A surface Zr atom (bonded to 6 O, and to I of the adsorbate; 1.5 Å below the adsorbate-free surface's top heavy atom; one of 2 alike) beside intact adsorbed HfI4 on surface-hydroxylated m-ZrO2(-111) (4.5 OH_br/nm²) (coverage 0.75 × 10¹⁴ cm⁻²) was studied in r2SCAN+rVV10 (remark: a bond of the surface opens), where its shortest Zr–O bond length equals 2.03 Å, its max. Zr-O bond distance equals 2.31 Å and its Zr–I(ads) bond length equals 3.36 Å.